Calculated properties

crystal & symmetry & system & theory & remark & result \\
\hline
tetragonal Ca4Cu & P-421c & point defect Zn_Cu, 25% Zn substitution & SCAN+rVV10 & - & density of states within about 0.4 eV of the Fermi energy 0.885 states/eV per atom \\
rhombohedral Ca3Ta3WN7Cl & R3m & dopants far apart & PET-OMat-S (machine-learned potential) & doubtful: the cells may differ in a second way, such as a distortion that only some of them made, so their differences needn't come from the stated change & pair binding energy (negative = bound) 1.064 eV \\
monoclinic BiTeO3I & P21/c & point defect Pb_Bi, substitution level 1/4 & rVV10 & - & energy of substitution 0.90 eV \\
UPdGa & P31m & - & GGA-PBEsol & - & cell length a 6.767 angstrom; unit cell dimension c 4.190 angstrom \\